DFT results

| formula | space group | case | theory | remark | result |
|---|---|---|---|---|---|
| trirutile Ta₂CoO₆ | - | - | PBEsol+U | - | largest spin moment on one atom 2.651 μB |
| Al₈Pt₄IrNi | #10 | - | DFT (LDA) | doubtful: it includes the strain energy of another functional's geometry | energy of formation -0.97 eV per atom |
| HfTa3Zn8 | P3m1 | on the lattice of HfZr3Zn8 | DFT-PBEsol | - | density of states within about 0.4 eV of the Fermi level 0.786 states/eV per atom |
| ZrTaNi2Si4 | P4mm | - | revTPSS | - | density of states within about 0.2 eV of the Fermi level 0.570 states/eV per atom; spin polarisation near the Fermi level -3.79 %; largest spin moment on one atom 0.286 μB |